Relaxed structures from a DFT study of C at the coincidence interface of Rh(111) with TiN(001)

They can include metastable forms and reference structures, such as a clean host or a free molecule. Learned potentials proposed many of the starting structures, and made any amorphous part.

A slab (CN44Rh96Ti44), relaxed in r2SCAN with the first 38 atoms held:
185
Lattice="-2.6874 9.3093 0 -10.7495 0 0 0 0 32.61" pbc="T T F"
N -4.193 0.887 12.735
N -5.904 3.469 12.844
N -7.606 6.022 12.847
N -11.761 6.814 12.827
N -0.064 0.025 12.911
Ti -2.164 0.435 12.9
Ti -6.222 1.343 12.895
N -8.317 1.757 12.895
N -1.761 2.547 12.899
Ti -3.831 2.932 12.887
Ti -7.936 3.831 12.899
N -10.029 4.297 12.882
N -3.457 5.067 12.876
Ti -5.543 5.539 12.877
Ti -9.648 6.369 12.945
Ti -3.11 7.27 12.93
N -5.158 7.612 12.86
Ti -7.256 8.15 12.896
N -9.307 8.539 12.862
Ti -10.439 2.173 12.973
Ti -1.404 4.754 12.988
Ti -11.348 8.917 12.976
Rh -7.676 2.021 15.012
Rh -2.211 2.111 14.989
Rh -6.253 4.283 15.011
Rh -3.568 4.478 14.965
Rh -7.611 6.613 14.961
Rh -4.902 6.829 14.988
Rh -8.946 8.991 14.985
Rh -3.489 9.085 15.049
Rh -9.053 4.38 15.123
Rh -4.891 2.052 15.178
Rh -2.175 6.724 15.238
Rh -6.227 9.084 15.172
Rh -10.323 6.718 15.317
Rh -10.283 2.064 15.375
Rh -11.627 4.394 15.357
Rh -11.631 9.037 15.354
N -2.106 0.466 6.51
N -6.268 1.318 6.505
N -10.417 2.161 6.524
N -3.818 3.008 6.508
N -7.977 3.856 6.516
N -1.376 4.698 6.52
N -5.53 5.545 6.51
N -9.686 6.393 6.516
N -3.086 7.236 6.519
N -7.242 8.084 6.502
N -11.397 8.932 6.518
Ti -0.032 0.046 6.69
Ti -4.186 0.891 6.658
Ti -8.344 1.738 6.687
Ti -1.737 2.585 6.686
Ti -5.9 3.433 6.672
Ti -10.052 4.276 6.687
Ti -3.448 5.12 6.683
Ti -7.612 5.971 6.678
Ti -11.762 6.815 6.68
Ti -5.16 7.658 6.675
Ti -9.324 8.509 6.677
N -4.187 0.891 8.623
N -5.897 3.43 8.644
N -0.032 0.044 8.669
Ti -2.11 0.463 8.67
Ti -6.264 1.319 8.665
N -8.344 1.737 8.665
Ti -10.417 2.161 8.695
N -1.741 2.583 8.666
Ti -3.819 3.006 8.667
Ti -7.976 3.856 8.678
N -10.053 4.276 8.665
Ti -1.375 4.699 8.682
N -3.451 5.123 8.663
Ti -5.53 5.547 8.67
N -7.609 5.969 8.654
Ti -9.688 6.393 8.678
N -11.76 6.815 8.656
Ti -3.084 7.235 8.68
N -5.164 7.662 8.65
Ti -7.241 8.087 8.661
N -9.321 8.508 8.652
Ti -11.398 8.932 8.685
Ti -4.186 0.886 10.699
Ti -5.902 3.45 10.719
Ti -7.619 5.996 10.734
Ti -5.155 7.638 10.73
Ti -9.326 8.521 10.732
Ti -0.033 0.042 10.762
N -2.106 0.458 10.8
N -6.27 1.323 10.792
Ti -8.345 1.738 10.752
N -10.417 2.158 10.837
Ti -1.737 2.578 10.754
N -3.818 3.003 10.791
N -7.976 3.858 10.809
Ti -10.055 4.28 10.769
N -1.374 4.693 10.83
Ti -3.438 5.101 10.754
N -5.529 5.545 10.795
N -9.685 6.398 10.814
Ti -11.76 6.814 10.769
N -3.086 7.234 10.818
N -7.243 8.088 10.789
N -11.397 8.936 10.827
Rh -6.307 1.254 17.309
Rh -3.593 1.29 17.347
Rh -7.642 3.594 17.307
Rh -4.935 3.61 17.32
Rh -6.279 5.914 17.262
Rh -3.608 5.965 17.316
Rh -7.637 8.236 17.302
Rh -4.933 8.284 17.339
Rh -0.928 1.277 17.406
Rh -2.279 3.617 17.376
Rh -8.959 5.929 17.39
Rh -8.95 1.286 17.492
Rh -10.297 3.606 17.502
Rh -11.651 5.93 17.502
Rh -13.006 8.256 17.454
Rh -10.295 8.271 17.465
Rh -4.938 0.498 19.53
Rh -6.281 2.83 19.519
Rh -3.608 2.83 19.535
Rh -7.608 5.151 19.53
Rh -4.943 5.159 19.498
Rh -6.28 7.476 19.513
Rh -10.323 0.502 19.604
Rh -7.606 0.503 19.605
Rh -2.265 0.505 19.556
Rh -8.949 2.83 19.616
Rh -0.924 2.829 19.592
Rh -10.298 5.155 19.621
Rh -2.276 5.16 19.58
Rh -11.656 7.485 19.621
Rh -8.946 7.478 19.574
Rh -3.619 7.489 19.56
Rh -3.608 4.378 21.725
Rh -4.952 6.702 21.747
Rh -4.937 2.04 21.754
Rh -2.267 2.042 21.758
Rh -10.313 2.058 21.789
Rh -7.615 2.056 21.784
Rh -11.655 4.391 21.78
Rh -8.956 4.38 21.787
Rh -6.281 4.382 21.756
Rh -10.302 6.713 21.795
Rh -7.62 6.701 21.767
Rh -2.246 6.705 21.776
Rh -11.655 9.044 21.794
Rh -8.962 9.031 21.778
Rh -6.285 9.026 21.759
Rh -3.598 9.028 21.775
Rh -4.982 3.574 23.927
Rh -2.214 3.574 23.926
Rh -3.6 5.976 23.924
Rh -3.597 1.249 23.951
Rh -8.967 1.282 23.961
Rh -6.276 1.275 23.968
Rh -0.913 1.274 23.953
Rh -10.312 3.608 23.967
Rh -7.617 3.606 23.972
Rh -11.639 5.941 23.968
Rh -8.961 5.935 23.965
Rh -6.295 5.935 23.956
Rh -4.944 8.245 23.956
Rh -12.999 8.256 23.962
Rh -10.306 8.266 23.962
Rh -7.626 8.252 23.953
C -3.596 4.375 25.218
Rh -10.301 0.499 26.114
Rh -7.626 0.493 26.124
Rh -4.957 0.481 26.117
Rh -2.236 0.49 26.104
Rh -8.964 2.828 26.121
Rh -6.321 2.801 26.146
Rh -0.862 2.799 26.134
Rh -10.293 5.147 26.117
Rh -7.639 5.15 26.124
Rh -11.648 7.501 26.112
Rh -8.967 7.486 26.122
Rh -6.286 7.489 26.113
Rh -3.594 7.524 26.138
Rh -3.595 2.718 26.276
Rh -5.022 5.2 26.285
Rh -2.161 5.201 26.278

A slab (CN44Rh96Ti44), relaxed in r2SCAN with the first 38 atoms held:
185
Lattice="-2.6874 9.3093 0 -10.7495 0 0 0 0 32.61" pbc="T T F"
N -4.193 0.887 12.735
N -5.904 3.469 12.844
N -7.606 6.022 12.847
N -11.761 6.814 12.827
N -0.064 0.025 12.911
Ti -2.164 0.435 12.9
Ti -6.222 1.343 12.895
N -8.317 1.757 12.895
N -1.761 2.547 12.899
Ti -3.831 2.932 12.887
Ti -7.936 3.831 12.899
N -10.029 4.297 12.882
N -3.457 5.067 12.876
Ti -5.543 5.539 12.877
Ti -9.648 6.369 12.945
Ti -3.11 7.27 12.93
N -5.158 7.612 12.86
Ti -7.256 8.15 12.896
N -9.307 8.539 12.862
Ti -10.439 2.173 12.973
Ti -1.404 4.754 12.988
Ti -11.348 8.917 12.976
Rh -7.676 2.021 15.012
Rh -2.211 2.111 14.989
Rh -6.253 4.283 15.011
Rh -3.568 4.478 14.965
Rh -7.611 6.613 14.961
Rh -4.902 6.829 14.988
Rh -8.946 8.991 14.985
Rh -3.489 9.085 15.049
Rh -9.053 4.38 15.123
Rh -4.891 2.052 15.178
Rh -2.175 6.724 15.238
Rh -6.227 9.084 15.172
Rh -10.323 6.718 15.317
Rh -10.283 2.064 15.375
Rh -11.627 4.394 15.357
Rh -11.631 9.037 15.354
N -2.106 0.466 6.51
N -6.268 1.318 6.505
N -10.417 2.161 6.524
N -3.818 3.008 6.507
N -7.977 3.856 6.516
N -1.376 4.698 6.519
N -5.529 5.545 6.509
N -9.686 6.393 6.515
N -3.086 7.236 6.518
N -7.242 8.084 6.502
N -11.396 8.932 6.517
Ti -0.032 0.046 6.689
Ti -4.186 0.891 6.657
Ti -8.344 1.738 6.686
Ti -1.737 2.585 6.685
Ti -5.9 3.433 6.671
Ti -10.052 4.276 6.686
Ti -3.449 5.12 6.682
Ti -7.612 5.971 6.677
Ti -11.761 6.815 6.679
Ti -5.159 7.658 6.674
Ti -9.324 8.508 6.676
N -4.187 0.891 8.623
N -5.897 3.43 8.644
N -5.164 7.662 8.65
N -0.032 0.045 8.669
Ti -2.11 0.463 8.67
Ti -6.264 1.319 8.665
N -8.343 1.737 8.664
Ti -10.416 2.161 8.694
N -1.741 2.583 8.665
Ti -3.819 3.006 8.666
Ti -7.976 3.856 8.678
N -10.052 4.276 8.664
Ti -1.374 4.699 8.682
N -3.451 5.123 8.662
Ti -5.53 5.547 8.669
N -7.609 5.969 8.653
Ti -9.688 6.393 8.678
N -11.76 6.815 8.655
Ti -3.084 7.235 8.68
Ti -7.241 8.087 8.661
N -9.321 8.508 8.651
Ti -11.398 8.932 8.684
Ti -4.186 0.886 10.699
Ti -5.901 3.45 10.719
Ti -7.619 5.996 10.734
Ti -5.155 7.638 10.73
Ti -9.326 8.521 10.732
Ti -0.033 0.042 10.761
N -2.106 0.458 10.8
N -6.27 1.323 10.792
Ti -8.345 1.738 10.752
N -10.417 2.158 10.837
Ti -1.737 2.578 10.754
N -3.818 3.003 10.791
N -7.976 3.858 10.808
Ti -10.054 4.28 10.769
N -1.373 4.693 10.83
Ti -3.437 5.102 10.754
N -5.529 5.545 10.795
N -9.684 6.399 10.814
Ti -11.759 6.814 10.769
N -3.085 7.234 10.817
N -7.243 8.088 10.789
N -11.397 8.936 10.827
Rh -6.306 1.258 17.31
Rh -3.593 1.294 17.345
Rh -7.641 3.597 17.31
Rh -4.935 3.613 17.321
Rh -6.279 5.917 17.262
Rh -3.607 5.968 17.317
Rh -7.635 8.239 17.304
Rh -4.933 8.284 17.34
Rh -0.927 1.28 17.405
Rh -2.279 3.621 17.375
Rh -8.956 5.932 17.39
Rh -8.948 1.288 17.491
Rh -10.296 3.609 17.5
Rh -11.65 5.933 17.501
Rh -13.006 8.26 17.455
Rh -10.293 8.273 17.465
Rh -4.937 0.5 19.527
Rh -2.266 0.504 19.546
Rh -6.278 2.834 19.523
Rh -3.609 2.834 19.532
Rh -7.608 5.155 19.537
Rh -4.944 5.164 19.496
Rh -6.279 7.479 19.519
Rh -10.321 0.507 19.604
Rh -7.604 0.507 19.604
Rh -8.949 2.834 19.615
Rh -0.923 2.833 19.588
Rh -10.293 5.162 19.613
Rh -2.277 5.166 19.579
Rh -11.655 7.489 19.619
Rh -8.948 7.482 19.578
Rh -3.616 7.493 19.568
Rh -2.262 2.031 21.734
Rh -3.623 4.393 21.728
Rh -10.318 2.066 21.799
Rh -7.614 2.062 21.784
Rh -4.934 2.058 21.766
Rh -11.641 4.397 21.76
Rh -8.958 4.385 21.788
Rh -6.276 4.377 21.764
Rh -10.307 6.715 21.797
Rh -7.615 6.706 21.767
Rh -4.942 6.708 21.757
Rh -2.252 6.704 21.791
Rh -11.654 9.046 21.796
Rh -8.959 9.041 21.775
Rh -6.285 9.036 21.757
Rh -3.597 9.034 21.78
Rh -2.261 3.61 23.818
Rh -6.275 5.933 23.945
Rh -7.62 8.255 23.94
Rh -4.948 8.263 23.941
Rh -8.964 1.287 23.964
Rh -6.27 1.284 23.958
Rh -3.599 1.276 23.962
Rh -0.912 1.28 23.971
Rh -10.31 3.614 23.986
Rh -7.615 3.616 23.953
Rh -4.938 3.609 23.973
Rh -11.654 5.936 23.99
Rh -8.96 5.937 23.96
Rh -3.6 5.933 23.969
Rh -13 8.255 23.954
Rh -10.297 8.27 23.955
C -2.236 3.646 25.712
Rh -10.279 0.479 26.108
Rh -7.61 0.5 26.115
Rh -4.953 0.455 26.109
Rh -2.256 0.477 26.123
Rh -8.917 2.834 26.119
Rh -6.314 2.837 26.12
Rh -10.271 5.176 26.134
Rh -7.617 5.164 26.112
Rh -4.964 5.177 26.126
Rh -11.615 7.533 26.117
Rh -8.959 7.484 26.114
Rh -6.284 7.483 26.103
Rh -3.62 7.531 26.102
Rh -11.486 2.743 26.376
Rh -3.75 2.738 26.354
Rh -2.243 5.373 26.415

A slab (CN44Rh96Ti44), relaxed in r2SCAN with the first 38 atoms held:
185
Lattice="-2.6874 9.3093 0 -10.7495 0 0 0 0 32.61" pbc="T T F"
N -4.193 0.887 12.735
N -5.904 3.469 12.844
N -7.606 6.022 12.847
N -11.761 6.814 12.827
N -0.064 0.025 12.911
Ti -2.164 0.435 12.9
Ti -6.222 1.343 12.895
N -8.317 1.757 12.895
N -1.761 2.547 12.899
Ti -3.831 2.932 12.887
Ti -7.936 3.831 12.899
N -10.029 4.297 12.882
N -3.457 5.067 12.876
Ti -5.543 5.539 12.877
Ti -9.648 6.369 12.945
Ti -3.11 7.27 12.93
N -5.158 7.612 12.86
Ti -7.256 8.15 12.896
N -9.307 8.539 12.862
Ti -10.439 2.173 12.973
Ti -1.404 4.754 12.988
Ti -11.348 8.917 12.976
Rh -7.676 2.021 15.012
Rh -2.211 2.111 14.989
Rh -6.253 4.283 15.011
Rh -3.568 4.478 14.965
Rh -7.611 6.613 14.961
Rh -4.902 6.829 14.988
Rh -8.946 8.991 14.985
Rh -3.489 9.085 15.049
Rh -9.053 4.38 15.123
Rh -4.891 2.052 15.178
Rh -2.175 6.724 15.238
Rh -6.227 9.084 15.172
Rh -10.323 6.718 15.317
Rh -10.283 2.064 15.375
Rh -11.627 4.394 15.357
Rh -11.631 9.037 15.354
C -3.825 3.028 5.386
N -2.102 0.462 6.521
N -6.274 1.313 6.523
N -10.418 2.162 6.521
N -7.972 3.856 6.514
N -1.37 4.703 6.535
N -5.535 5.552 6.524
N -9.688 6.396 6.521
N -3.083 7.231 6.515
N -7.243 8.091 6.498
N -11.394 8.93 6.523
Ti -4.189 0.799 6.601
Ti -1.654 2.563 6.62
Ti -5.98 3.458 6.606
Ti -3.445 5.207 6.617
Ti -0.036 0.027 6.693
Ti -8.355 1.717 6.689
N -3.818 3.009 6.683
Ti -10.039 4.298 6.688
Ti -7.606 5.992 6.682
Ti -11.747 6.818 6.682
Ti -5.159 7.66 6.681
Ti -9.338 8.506 6.68
N -4.188 0.879 8.613
Ti -3.817 3.009 8.602
N -5.91 3.435 8.634
N -0.031 0.048 8.671
Ti -2.114 0.478 8.674
Ti -6.257 1.33 8.658
N -8.339 1.735 8.667
Ti -10.405 2.163 8.7
N -1.729 2.581 8.655
Ti -7.989 3.855 8.683
N -10.056 4.279 8.666
Ti -1.38 4.69 8.674
N -3.448 5.133 8.653
Ti -5.524 5.532 8.674
N -7.609 5.965 8.656
Ti -9.689 6.391 8.688
N -11.757 6.815 8.658
Ti -3.076 7.237 8.692
N -5.164 7.662 8.651
Ti -7.25 8.081 8.674
N -9.323 8.509 8.654
Ti -11.396 8.933 8.694
Ti -4.184 0.877 10.71
Ti -5.906 3.448 10.74
Ti -7.613 5.999 10.733
Ti -5.155 7.638 10.727
Ti -9.325 8.521 10.735
Ti -0.036 0.036 10.759
N -2.106 0.46 10.802
N -6.267 1.324 10.791
Ti -8.35 1.736 10.752
N -10.421 2.159 10.835
Ti -1.728 2.579 10.774
N -3.817 3.004 10.774
N -7.97 3.856 10.806
Ti -10.05 4.284 10.768
N -1.375 4.692 10.83
Ti -3.439 5.111 10.773
N -5.528 5.543 10.797
N -9.684 6.399 10.818
Ti -11.761 6.812 10.771
N -3.086 7.228 10.818
N -7.243 8.094 10.79
N -11.396 8.935 10.831
Rh -6.308 1.256 17.31
Rh -3.595 1.29 17.347
Rh -7.643 3.593 17.308
Rh -4.937 3.611 17.322
Rh -6.28 5.913 17.262
Rh -3.609 5.964 17.317
Rh -7.638 8.237 17.3
Rh -4.933 8.282 17.337
Rh -0.93 1.277 17.405
Rh -2.281 3.617 17.377
Rh -8.96 5.929 17.388
Rh -8.95 1.286 17.491
Rh -10.299 3.605 17.502
Rh -11.653 5.929 17.502
Rh -13.008 8.256 17.453
Rh -10.295 8.271 17.463
Rh -4.938 0.496 19.528
Rh -6.281 2.83 19.523
Rh -3.61 2.831 19.538
Rh -7.611 5.153 19.529
Rh -4.943 5.157 19.503
Rh -6.282 7.474 19.508
Rh -10.325 0.501 19.602
Rh -7.607 0.503 19.603
Rh -2.269 0.504 19.553
Rh -8.951 2.831 19.614
Rh -0.929 2.83 19.593
Rh -10.299 5.156 19.619
Rh -2.28 5.158 19.584
Rh -11.657 7.485 19.618
Rh -8.948 7.478 19.572
Rh -3.62 7.486 19.563
Rh -4.943 2.047 21.759
Rh -2.264 2.049 21.763
Rh -10.315 2.058 21.788
Rh -7.618 2.055 21.783
Rh -11.661 4.382 21.784
Rh -8.958 4.383 21.784
Rh -6.28 4.374 21.76
Rh -3.609 4.379 21.758
Rh -10.308 6.71 21.792
Rh -7.618 6.7 21.764
Rh -4.947 6.703 21.751
Rh -2.257 6.706 21.78
Rh -11.657 9.04 21.793
Rh -8.963 9.031 21.776
Rh -6.289 9.028 21.755
Rh -3.603 9.031 21.773
Rh -3.601 1.27 23.943
Rh -0.915 1.276 23.946
Rh -4.941 3.599 23.948
Rh -2.26 3.602 23.944
Rh -6.281 5.926 23.948
Rh -3.604 5.928 23.943
Rh -4.946 8.253 23.944
Rh -8.969 1.281 23.963
Rh -6.279 1.273 23.958
Rh -10.314 3.608 23.958
Rh -7.62 3.604 23.961
Rh -11.66 5.933 23.958
Rh -8.964 5.932 23.962
Rh -13.006 8.258 23.953
Rh -10.311 8.261 23.964
Rh -7.624 8.252 23.952
Rh -10.318 0.502 26.104
Rh -7.626 0.501 26.114
Rh -4.937 0.492 26.109
Rh -2.255 0.496 26.098
Rh -8.971 2.831 26.111
Rh -6.282 2.822 26.113
Rh -3.598 2.82 26.099
Rh -0.912 2.828 26.1
Rh -4.94 5.147 26.104
Rh -10.316 5.157 26.108
Rh -7.625 5.152 26.114
Rh -2.256 5.154 26.101
Rh -11.661 7.484 26.108
Rh -8.969 7.482 26.114
Rh -6.281 7.474 26.107
Rh -3.6 7.479 26.101

A slab (CN44Rh96Ti44), relaxed in r2SCAN with the first 38 atoms held:
185
Lattice="-2.6874 9.3093 0 -10.7495 0 0 0 0 32.61" pbc="T T F"
N -4.193 0.887 12.735
N -5.904 3.469 12.844
N -7.606 6.022 12.847
N -11.761 6.814 12.827
N -0.064 0.025 12.911
Ti -2.164 0.435 12.9
Ti -6.222 1.343 12.895
N -8.317 1.757 12.895
N -1.761 2.547 12.899
Ti -3.831 2.932 12.887
Ti -7.936 3.831 12.899
N -10.029 4.297 12.882
N -3.457 5.067 12.876
Ti -5.543 5.539 12.877
Ti -9.648 6.369 12.945
Ti -3.11 7.27 12.93
N -5.158 7.612 12.86
Ti -7.256 8.15 12.896
N -9.307 8.539 12.862
Ti -10.439 2.173 12.973
Ti -1.404 4.754 12.988
Ti -11.348 8.917 12.976
Rh -7.676 2.021 15.012
Rh -2.211 2.111 14.989
Rh -6.253 4.283 15.011
Rh -3.568 4.478 14.965
Rh -7.611 6.613 14.961
Rh -4.902 6.829 14.988
Rh -8.946 8.991 14.985
Rh -3.489 9.085 15.049
Rh -9.053 4.38 15.123
Rh -4.891 2.052 15.178
Rh -2.175 6.724 15.238
Rh -6.227 9.084 15.172
Rh -10.323 6.718 15.317
Rh -10.283 2.064 15.375
Rh -11.627 4.394 15.357
Rh -11.631 9.037 15.354
C -10.415 2.153 5.407
N -2.114 0.46 6.527
N -6.272 1.316 6.5
N -3.813 3.009 6.503
N -7.97 3.861 6.533
N -1.382 4.704 6.531
N -5.531 5.548 6.513
N -9.684 6.385 6.511
N -3.087 7.244 6.514
N -7.239 8.081 6.507
N -11.39 8.925 6.53
Ti -8.266 1.714 6.612
Ti -1.817 2.609 6.612
Ti -10.046 4.355 6.618
Ti -2.724 9.277 6.619
Ti -4.198 0.869 6.659
N -10.417 2.161 6.709
Ti -5.887 3.453 6.673
Ti -3.444 5.14 6.686
Ti -7.597 5.975 6.679
Ti -11.761 6.815 6.685
Ti -5.172 7.655 6.676
Ti -9.329 8.488 6.681
N -4.183 0.889 8.625
Ti -10.417 2.161 8.625
N -5.9 3.433 8.645
N -0.034 0.032 8.656
Ti -2.101 0.475 8.662
Ti -6.254 1.322 8.668
N -8.331 1.733 8.651
N -1.754 2.587 8.653
Ti -3.83 3.003 8.669
Ti -7.985 3.843 8.67
N -10.05 4.288 8.651
Ti -1.368 4.684 8.685
N -3.451 5.119 8.664
Ti -5.533 5.544 8.677
N -7.607 5.968 8.655
Ti -9.681 6.393 8.69
N -11.759 6.815 8.655
Ti -3.09 7.233 8.692
N -5.165 7.663 8.652
Ti -7.238 8.089 8.669
N -9.32 8.511 8.652
Ti -11.404 8.947 8.688
Ti -4.19 0.882 10.698
Ti -5.897 3.452 10.717
Ti -7.62 5.996 10.736
Ti -5.153 7.638 10.731
Ti -9.331 8.516 10.729
Ti -0.03 0.034 10.78
N -2.103 0.459 10.799
N -6.276 1.325 10.79
Ti -8.34 1.739 10.775
N -10.416 2.156 10.815
Ti -1.745 2.576 10.778
N -3.812 3.001 10.789
N -7.978 3.858 10.807
Ti -10.055 4.29 10.786
N -1.373 4.691 10.831
Ti -3.433 5.106 10.75
N -5.529 5.546 10.798
N -9.685 6.394 10.815
Ti -11.76 6.814 10.766
N -3.085 7.238 10.817
N -7.243 8.087 10.793
N -11.398 8.938 10.829
Rh -6.309 1.257 17.31
Rh -3.595 1.291 17.346
Rh -7.643 3.594 17.308
Rh -4.936 3.61 17.323
Rh -6.279 5.913 17.261
Rh -3.609 5.965 17.317
Rh -7.638 8.238 17.3
Rh -4.934 8.283 17.338
Rh -0.929 1.277 17.405
Rh -2.281 3.617 17.377
Rh -8.96 5.93 17.388
Rh -8.95 1.287 17.491
Rh -10.299 3.606 17.501
Rh -11.652 5.93 17.502
Rh -13.008 8.256 17.453
Rh -10.295 8.272 17.464
Rh -4.938 0.498 19.528
Rh -6.281 2.831 19.523
Rh -3.609 2.832 19.539
Rh -7.61 5.154 19.528
Rh -4.943 5.159 19.502
Rh -6.282 7.475 19.508
Rh -10.325 0.502 19.602
Rh -7.607 0.504 19.603
Rh -2.269 0.505 19.553
Rh -8.951 2.832 19.614
Rh -0.928 2.831 19.593
Rh -10.299 5.157 19.619
Rh -2.279 5.16 19.584
Rh -11.657 7.485 19.617
Rh -8.948 7.479 19.571
Rh -3.62 7.488 19.563
Rh -4.943 2.049 21.759
Rh -10.315 2.059 21.788
Rh -7.617 2.056 21.783
Rh -2.265 2.051 21.763
Rh -11.661 4.384 21.784
Rh -8.958 4.384 21.784
Rh -6.279 4.375 21.76
Rh -3.609 4.381 21.758
Rh -10.308 6.712 21.792
Rh -7.618 6.702 21.763
Rh -4.947 6.705 21.751
Rh -2.257 6.708 21.78
Rh -11.656 9.042 21.793
Rh -8.963 9.032 21.776
Rh -6.289 9.03 21.755
Rh -3.603 9.032 21.773
Rh -3.601 1.272 23.943
Rh -0.915 1.278 23.946
Rh -4.941 3.6 23.948
Rh -2.26 3.604 23.944
Rh -6.281 5.928 23.948
Rh -3.604 5.929 23.943
Rh -4.947 8.254 23.945
Rh -8.969 1.283 23.963
Rh -6.279 1.275 23.959
Rh -10.314 3.61 23.958
Rh -7.62 3.605 23.961
Rh -11.66 5.934 23.958
Rh -8.964 5.934 23.961
Rh -13.006 8.26 23.953
Rh -10.311 8.263 23.964
Rh -7.624 8.254 23.952
Rh -10.318 0.503 26.104
Rh -7.626 0.503 26.114
Rh -4.937 0.494 26.109
Rh -2.255 0.498 26.098
Rh -8.971 2.833 26.111
Rh -6.282 2.824 26.113
Rh -3.598 2.822 26.1
Rh -0.913 2.829 26.1
Rh -4.94 5.149 26.104
Rh -10.317 5.159 26.108
Rh -7.625 5.153 26.114
Rh -2.257 5.156 26.101
Rh -11.661 7.486 26.108
Rh -8.969 7.484 26.114
Rh -6.282 7.475 26.107
Rh -3.6 7.481 26.101
